* ZnBeS2 (space group I-42d), temperature: 300: Boltzmann equation in r²SCAN+rVV10 Tr(κL)/3 at room temperature from DFT (r2SCAN) and the Boltzmann transport equation 22.38 W/(m·K), κ_lat along the lowest-conductivity axis (T = 300 K, r2SCAN+rVV10) 22 W/(m·K), κL,max/κL,min at room temperature (r2SCAN, BTE) 1.02, average relative linewidth ⟨Γ/ω⟩ at room temperature from the r2SCAN phonon Boltzmann equation 0.60 %, wave-like tunneling fraction of the lattice thermal conductivity at room temperature from the Boltzmann transport equation with r2SCAN 0.56 %
* SrAl13Bi3Sb10Te (space group P3m1), temperature: 300: Boltzmann equation in r²SCAN Tr(κL)/3 at room temperature from DFT (r2SCAN) and the Boltzmann transport equation 12.53 W/(m·K), average relative linewidth ⟨Γ/ω⟩ at room temperature from the r2SCAN phonon Boltzmann equation 0.34 %, wave-like tunneling fraction of the lattice thermal conductivity at room temperature from the Boltzmann transport equation with r2SCAN 1.82 %
* MgGa12O19 (space group R-3), temperature: 300: Boltzmann equation in r²SCAN Tr(κL)/3 at room temperature from DFT (r2SCAN) and the Boltzmann transport equation 6.99 W/(m·K), lowest directional κL at room temperature (r2SCAN) 6.90 W/(m·K), κL,max/κL,min at room temperature (r2SCAN, BTE) 1.03, average relative linewidth ⟨Γ/ω⟩ at room temperature from the r2SCAN phonon Boltzmann equation 1.63 %, wave-like tunneling fraction of the lattice thermal conductivity at room temperature from the Boltzmann transport equation with r2SCAN 8.95 %
* PbZnTe2 (space group R3m), temperature: 300: Boltzmann equation in r²SCAN+rVV10 Tr(κL)/3 at room temperature from DFT (r2SCAN) and the Boltzmann transport equation 1.77 W/(m·K), minimum principal component of κph(300 K) from the BTE at the r²SCAN level 1.16 W/(m·K), κL,max/κL,min at room temperature (r2SCAN, BTE) 1.79, average relative linewidth ⟨Γ/ω⟩ at room temperature from the r2SCAN phonon Boltzmann equation 1.86 %, wave-like tunneling fraction of the lattice thermal conductivity at room temperature from the Boltzmann transport equation with r2SCAN 2.05 %
* ZnBe3Se4 (space group P63mc), temperature: 300: Boltzmann equation in r²SCAN Tr(κL)/3 at room temperature from DFT (r2SCAN) and the Boltzmann transport equation 22.45 W/(m·K), lowest directional κL at room temperature (r2SCAN) 21.5 W/(m·K), κL,max/κL,min at room temperature (r2SCAN, BTE) 1.13, average relative linewidth ⟨Γ/ω⟩ at room temperature from the r2SCAN phonon Boltzmann equation 0.56 %, wave-like tunneling fraction of the lattice thermal conductivity at room temperature from the Boltzmann transport equation with r2SCAN 0.76 %
* ScSbO4 (space group I41md), temperature: 300: Boltzmann equation in r²SCAN Tr(κL)/3 at room temperature from DFT (r2SCAN) and the Boltzmann transport equation 19.65 W/(m·K), minimum principal component of κph(300 K) from the BTE at the r²SCAN level 18.42 W/(m·K), κL,max/κL,min at room temperature (r2SCAN, BTE) 1.20, average relative linewidth ⟨Γ/ω⟩ at room temperature from the r2SCAN phonon Boltzmann equation 1.09 %, wave-like tunneling fraction of the lattice thermal conductivity at room temperature from the Boltzmann transport equation with r2SCAN 2.04 %
* CuSbTeSe (space group Pnma), temperature: 300: Boltzmann equation in r²SCAN+rVV10 Tr(κL)/3 at room temperature from DFT (r2SCAN) and the Boltzmann transport equation 1.73 W/(m·K), minimum principal component of κph(300 K) from the BTE at the r²SCAN level 0.97 W/(m·K), κL,max/κL,min at room temperature (r2SCAN, BTE) 2.40, average relative linewidth ⟨Γ/ω⟩ at room temperature from the r2SCAN phonon Boltzmann equation 3.86 %, wave-like tunneling fraction of the lattice thermal conductivity at room temperature from the Boltzmann transport equation with r2SCAN 6.27 %
* Be6SiO8 (space group P-42m), temperature: 300: Boltzmann equation in r²SCAN Tr(κL)/3 at room temperature from DFT (r2SCAN) and the Boltzmann transport equation 103.06 W/(m·K), lowest directional κL at room temperature (r2SCAN) 100.7 W/(m·K), κL,max/κL,min at room temperature (r2SCAN, BTE) 1.07, average relative linewidth ⟨Γ/ω⟩ at room temperature from the r2SCAN phonon Boltzmann equation 0.25 %, wave-like tunneling fraction of the lattice thermal conductivity at room temperature from the Boltzmann transport equation with r2SCAN 0.46 %